Computed values

Formula & Symmetry & System & Method & Remark & Result \\
\hline
hydroxylated monoclinic ZrO2(-111), with 4.5 bridging OH per nm² & - & reaction OH* + BuPO3H2 → O2P(OH)Bu* + H2O (BuPO3H2 = butylphosphonic acid), 1.33 nm² cell & optB88-vdW//r2SCAN+rVV10 & not checked against measurements & adsorbed-product state energy with respect to the isolated reactants -2.79 eV; ΔE$_r$ for non-interacting reactants going to non-interacting products -1.53 eV; by-product desorption energy 1.26 eV \\
gas-phase reaction Sr(OEt)2 → Sr(OH)(OEt) + C2H4 & - & - & transition-state theory on PBE0-D3(BJ) & not checked against measurements & log10 of the high-pressure-limit rate constant in s⁻¹ at 200 °C -14.6; log10 of the high-pressure-limit rate constant in s⁻¹ at 300 °C -9.8; log10 of the high-pressure-limit rate constant in s⁻¹ at 400 °C -6.4 \\
otherwise H-covered Si(110) & - & reaction SiH2(g) → SiH2* (addition to dangling bonds; the Si atom bridges the two sites) at two bonded surface atoms (bare Si and bare Si), 1.25 nm² cell & r2SCAN+rVV10 & not checked against measurements; a structure isn't fully relaxed & energy of the product relative to the separated reactants -3.54 eV \\
the gas-phase reaction Te(NEt2)2 + NH3 → Te(NH2)(NEt2) + HNEt2 & - & - & r2SCAN-D4//PBE0-D3(BJ) & not checked against measurements & reaction enthalpy at 298 K 5.0 kJ mol⁻¹ \\
rutile TiO$_2$–SnO$_2$ with (001) superlattice ordering & - & 5 and 1 cation planes in turn, stress-free, space group Cmcm, the ideal rutile cell's axes a ≤ b & DFT (LDA) & the same calculation in r2SCAN+rVV10 missed its lab check; the rutile cell can't hold a distortion that may lower it; undoped rutile TiO2 comes out much too soft & frequency of the soft mode polarized along a 52 1/cm; soft-mode frequency (E ∥ b) 52 1/cm; soft-mode frequency along the c axis 69 1/cm; soft-mode share of the a-axis lattice permittivity 0.49; ratio of the soft-mode dielectric strength to the ionic permittivity along b 0.49; fractional soft-mode contribution to ε$_{ion}$ along c 0.12 \\
HfO$_2$ (Pca2₁) doped with Zr at 50% of the cation sublattice & - & relaxed lattice parameters and positions (zero stress), one Hf$_{16}$Zr$_{16}$O$_{64}$ SQS, no configurational averaging & r2SCAN+rVV10 & - & lattice parameter a 5.250 Å; lattice parameter b 5.040 Å; c 5.063 Å \\
wurtzite indium mononitride & - & O substituting for N ($\mathrm{O_{N}}$), q = +1, defect density 1×10²⁰ cm⁻³, without phonon-carrier scattering & HSE06 (partly with r2SCAN force constants) + T-matrix and Boltzmann transport & the same calculation in r2SCAN missed its lab check on dopants that give free carriers; the defect's scattering is probably a little low & phonon thermal conductivity normal to the c-axis at room temperature 105 W m⁻¹ K⁻¹; phonon thermal conductivity parallel to the c-axis at room temperature 109 W m⁻¹ K⁻¹ \\
ordinary Si-Si bond near the interface between SiO$_2$ and Si(001) (model 3) & - & 1.6 Å into the Si from interface 1, total charge 0, reaction: Si-Si + HF → Si-F + H-Si & HISS & one path at one site in one model; an end point may not be fully relaxed; not checked against measurements & formation energy of the initial state from the neutral site and gas-phase HF -0.02 eV; E$_{TS}$ relative to neutral site + HF(g) 2.00 eV; energy of the final state with respect to the neutral site plus free HF -0.24 eV \\
cubic platinum & Fm-3m, no. 225 & As_Pt at the (111) intrinsic stacking fault & DFT-r2SCAN & this method missed its lab check; a lower structure may be missing; may be too low, as whole planes slid & change in fault energy per 1% of sites, estimated for a dilute random solid solution -46.9 mJ/m² \\
HF + SiH(OH)(SiH$_3$)(SnH$_3$) reaction yielding SiF(OH)(SiH$_3$)(SnH$_3$) + H$_2$ in water & - & non-ionized species at 1 mol·L⁻¹ in pure water, solvent not modeled explicitly & r2SCAN-D4/SMD//B3LYP-D4 & checked against only a few measurements; the continuum hydrates HF too weakly & free energy of reaction ΔG$_r$ (T = 25 °C) -112.2 kJ mol⁻¹ \\
ZnEt2 adsorbed on bare Si0.5Ge0.5(100), with buckled dimers (p(2×2)) & - & coverage 0.82 per nm², reacted: split into ZnC2H5 (on Ge) and C2H5 (on Si), 1 Zn-C bond opened & r2SCAN+rVV10 & this method missed its lab check; one random arrangement of the alloy; other products may be lower & reactive adsorption energy from the gas (negative if exothermic) -2.84 eV \\
gas-phase ion-pair formation e⁻ + CuCp(C2H4) → Cu(C2H4)⁺ + Cp⁻ + e⁻ & - & - & B2GP-PLYP-D3(BJ)//ωB97X-D3(BJ) & not checked against measurements & thermochemical threshold at 0 K 8.06 eV \\
dangling bond on a Si atom with two Si-Ge bonds and one Si-O bond near the interface of a HfO$_2$/SiO$_2$ gate stack on Si$_{0.75}$Ge$_{0.25}$(001) pseudomorphically strained to Si & - & 0.4 Å into the Si0.75Ge0.25 from interface 4, the lower (001) face of Si0.75Ge0.25 against SiO2, total charge 0, reaction: Si-H + HF → Si-F + H2 & RPBE + transition-state theory with a kT/h prefactor & one path at one site in one model; the products have a lower arrangement; not checked against measurements & log10 of the ZPE-corrected reverse rate constant in s⁻¹ at 125 °C -15.7; log10 of the ZPE-corrected reverse rate constant in s⁻¹ at 400 °C -3.8 \\
amorphous phase of Ni$_{60}$Nb$_{40}$ & - & spin-degenerate calculation & DFT-r2SCAN & not checked against measurements; a learned potential made the glass & mass density, ρ 8.90 g/cm3; density of states at the Fermi level 0.90 states/(eV atom) \\
bare TiN(100) & - & reaction [C6H5S]* + Ru(EtCp)2 → EtCp* + [C6H5S]Ru(EtCp) (Ru(EtCp)2 = bis(ethylcyclopentadienyl)ruthenium) at a full inhibitor layer of benzenethiol (bound by PhSH → C6H5S* + ½ H2; 2.8 per nm²), 1.78 nm² cell & rev-vdW-DF2//r2SCAN+rVV10 & not checked against measurements; from a constrained structure, not a true saddle; the constraint may raise the top; the products lie above the transition state & apparent activation energy relative to the separated reactants 2.11 eV \\
tricarbonyl(1,3-cyclohexadiene)ruthenium adsorbed on 4H-SiC(0001), with one OH on each top Si atom & - & undissociated, 1.02 molecules/nm² & HSE06-D3//r2SCAN+rVV10 & not checked against measurements; an idealized termination & ΔE$_{ads}$ (negative means binding) -0.62 eV \\